We ran r2SCAN+rVV10 on tin molybdenum selenide (SnMoSe$_4$) [P2/m] and found that its cell length a is 5.850 angstrom, its cell parameter along the b axis is 3.594 angstrom, its c-axis lattice parameter is 6.788 angstrom, its density is 6.177 g cm⁻³, its mean nearest-neighbor separation is 2.572 angstrom and its ∠(a, c) of the conventional cell is 92.09 deg. When Zn$_2$Mg$_6$Te$_7$Se [Imm2] (-2.25% biaxial strain in the (001) plane, other dimensions held) is calculated with SevenNet-0 (machine-learned potential), the E$_{strained}$ − E$_{unstrained}$ is 6.236 meV atom⁻¹ and the mean in-plane stress (negative in compression) is -2.689 GPa. When titanium niobium molybdenum nitride (Ti$_2$Nb$_2$MoN$_5$) [Cm] is calculated with PET-OMAD-S (machine-learned potential), the lowest zone-centre optic mode frequency (negative when imaginary) is 90.69 1/cm. We ran WC on cubic CrKF$_3$ and found that its net spin moment is 0.80 μ_B/atom.